Zr₂TiGeO₈ (Imm2), (100) facet, 9.9 Å film | MVS | valence band maximum below the vacuum level 7.25 eV
FeNb2O6 (C2/m), (010) surface, 5.6 Å film | PBEsol | valence band maximum below the vacuum level 3.73 eV
BiInS₃ (Pnma), (001) facet, 13.0 Å film | SG4 | valence band maximum below the vacuum level 5.76 eV
CaOBr (C2/m), 2D slab, 2 layers | r²SCAN+D3(BJ) | valence band maximum below the vacuum level 7.78 eV
Tl₄InI₅, film with its surfaces parallel to the (010) planes, about 10 Å thick | LDA | valence band maximum below the vacuum level 5.15 eV
HgZnSe₂ (I4̄2d), (110) facet, 4.2 Å film | LDA | valence band maximum below the vacuum level 5.85 eV
MgZn₂S₂Te (Imm2), (100) facet, 4.0 Å film | LDA | valence band maximum below the vacuum level 5.63 eV
antifluorite magnesium germanide, (110) facet, 9.0 Å film | PBEsol | valence band maximum below the vacuum level 3.84 eV
CsYbS₂ (R3̄m), (112̄0) facet, 4.0 Å film | r2SCAN (remark: 4f levels left out) | valence band maximum below the vacuum level 5.24 eV
MgSeO₃ (magnesium selenite) (Pnma), (100) facet, 8.8 Å film | r2SCAN | valence band maximum below the vacuum level 6.89 eV
InP (indium phosphide) (P4₂/mnm), (001) facet, 14.6 Å film | WC | valence band maximum below the vacuum level 5.06 eV; vs experiment: InP (F-43m): ionisation energy 5.75 eV
IrInO₄ (P2₁/c), (001) facet, 7.8 Å film | r²SCAN+SOC | valence band maximum below the vacuum level 5.86 eV